{"formula": "monoclinic Mn₂GeBr₆", "sg": "C2/m", "case": "Cu substituting for Mn (Cu_Mn), 1/8 substitution", "xc": "r2SCAN+rVV10", "net μ_spin per cell [μ_B]": 36, "max. atomic spin moment m_s [μ_B]": 4.605}
{"formula": "In2Ga6N7As", "sg": "P3m1", "case": "neutral In vacancy (site 1 of 2), 48-atom cell", "xc": "r2SCAN meta-GGA", "remark": "doubtful: the moment doesn't fit the electron count, so bands are partly filled on this k-mesh", "net μ_spin per cell [μ_B]": 1.957, "max. atomic spin moment m_s [μ_B]": 0.468}
{"formula": "monoclinic InAl₅P₅Sb", "sg": "Cm", "case": "Ge substituting for P (Ge_P) (site 2 of 5), 1/15 substitution", "xc": "HSE06 hybrid DFT", "remark": "doubtful", "net μ_spin per cell [μ_B]": 0.000, "max. atomic spin moment m_s [μ_B]": 0.000}
{"formula": "orthorhombic NaCaVO₄", "sg": "Cmcm", "case": "Zr substituting for vanadium (Zr_V), 1/4 substitution", "xc": "r2SCAN meta-GGA", "net μ_spin per cell [μ_B]": 1, "max. atomic spin moment m_s [μ_B]": 0.329}
{"formula": "YAlGeO5", "sg": "Pbam", "case": "N substituting for O (next to 2 Ge), 1 in 20", "xc": "r2SCAN meta-GGA", "net μ_spin per cell [μ_B]": 1, "max. atomic spin moment m_s [μ_B]": 0.638}
{"formula": "wurtzite MgSe", "sg": "P6₃mc", "case": "Ir substituting for Mg (Ir_Mg), 1/36 substitution", "xc": "r2SCAN+D3(BJ)", "net μ_spin per cell [μ_B]": 3, "max. atomic spin moment m_s [μ_B]": 1.737}
{"formula": "monoclinic GaTe", "sg": "C2/m", "case": "Hg substituting for Ga (site 1 of 3), 5.56% Hg", "xc": "DFT-LDA", "remark": "doubtful", "net μ_spin per cell [μ_B]": 0.000, "max. atomic spin moment m_s [μ_B]": 0.000}
{"formula": "RhTeBr", "case": "S substituting for Br in a sheet, 1 in 12", "xc": "GGA-PBEsol", "net μ_spin per cell [μ_B]": 1, "max. atomic spin moment m_s [μ_B]": 0.242}
{"formula": "GaNbO4", "sg": "I-4", "case": "Zr substituting for Nb, 1 in 4", "xc": "GGA-PBEsol", "net μ_spin per cell [μ_B]": 1, "max. atomic spin moment m_s [μ_B]": 0.165}
{"formula": "orthorhombic ZnSeO₃", "sg": "Pnma", "case": "Ag substituting for Zn (Ag_Zn), 1/8 substitution", "xc": "BLYP", "net μ_spin per cell [μ_B]": 1, "max. atomic spin moment m_s [μ_B]": 0.388}
{"formula": "monoclinic HAlSO₅", "sg": "C2/c", "case": "Pb substituting for Al (Pb_Al), 1/4 substitution", "xc": "SCAN", "net μ_spin per cell [μ_B]": 1, "max. atomic spin moment m_s [μ_B]": 0.273}
{"formula": "tetragonal FePt₃", "sg": "P4/mmm", "case": "Ni substituting for Pt (Ni_Pt) (site 2 of 2), 1/24 substitution", "xc": "vdW-DF2", "remark": "doubtful", "net μ_spin per cell [μ_B]": 0.527}
{"formula": "SrPbTi2O6", "sg": "P-1", "case": "neutral Ti vacancy (site 1 of 2), 40-atom cell", "xc": "N12", "remark": "doubtful: the moment doesn't fit the electron count, so bands are partly filled on this k-mesh", "net μ_spin per cell [μ_B]": 1.003, "max. atomic spin moment m_s [μ_B]": 0.741}
{"formula": "trigonal Cd₃Hg₃S₄Te₂", "sg": "P3m1", "case": "As substituting for Te (As_Te) (site 1 of 2), 1/6 substitution", "xc": "HISS", "remark": "doubtful", "net μ_spin per cell [μ_B]": 0.000, "max. atomic spin moment m_s [μ_B]": 0.023}
{"formula": "monoclinic YCoF₅", "sg": "C2/c", "case": "neutral Co antisite on the Y site (Co_Y), 28 atoms per supercell", "xc": "GGA-PBEsol", "net μ_spin per cell [μ_B]": 16, "max. atomic spin moment m_s [μ_B]": 2.781}
{"formula": "NaScP2S6", "sg": "Fdd2", "case": "Mg substituting for Sc, 1 in 4", "xc": "r2SCAN+D3(BJ)-ATM", "net μ_spin per cell [μ_B]": 1, "max. atomic spin moment m_s [μ_B]": 0.121}